crystal	space group	system	functional	mean distance to the nearest neighbour [Å]	distance between the film's outermost nuclei [Å]	shortest distance between two atoms [Å]
(101) SrCo2As2 surface	I4/mmm	film thickness 7.5 Å	DFT (PBE)	2.456	6.365	2.243
(100) WMo2Ni2 surface	C2/m	film thickness 7.9 Å	DFT (PBE)	2.558	6.572	2.545
(110) zinc-blende BP surface	-	film thickness 8.0 Å	DFT (PBE)	1.928	6.718	1.898
(110) antifluorite Na2Se surface	-	film thickness 9.7 Å	r2SCAN meta-GGA	2.868	7.037	2.849
(11-20) AlBN2 surface	P3m1	film thickness 8.6 Å	DFT (PBE)	1.597	7.468	1.442
(11-20) TlIn2P3 surface	P3m1	film thickness 8.4 Å	DFT (PBEsol)	2.534	6.931	2.511
(001) TaNb2C3 surface	I4/mmm	film thickness 6.7 Å	DFT (PBE)	2.169	4.607	2.091
SrCaPBr	P4/mmm	(110) surface, 6.1 Å film	DFT (PBEsol)	2.926	3.256	2.924
(100) CaNi2As2 surface	I4/mmm	film thickness 6.2 Å	DFT (PBE)	2.453	4.456	2.273
InPb4Te5	I4/mmm	(110) surface, 12.8 Å film	DFT (PBEsol)	3.039	9.782	2.953
(100) Fe2CoNi surface	Pmma	film thickness 5.3 Å	DFT (PBEsol)	2.444	3.534	2.430
BSbO4	I-4	(100) surface, 9.6 Å film	r2SCAN meta-GGA	1.524	8.394	1.377